DFT results

[ωB97X-D3(BJ)] the gas-phase ligand exchange WH(O)Cl3 + AlH3 → WH2(O)Cl2 + AlH2Cl: r(W–H) for the bond formed in the first product = 1.68 Å, MBO of the newly formed W–H bond in product 1 = 0.92, charge on W in the first product from Hirshfeld population analysis = 0.60 e, length of the newly formed Al–Cl bond in the second product = 2.10 Å, MBO of the newly formed Al–Cl bond in product 2 = 1.18, charge on the aluminum centre in the second product by Hirshfeld partitioning = 0.52 e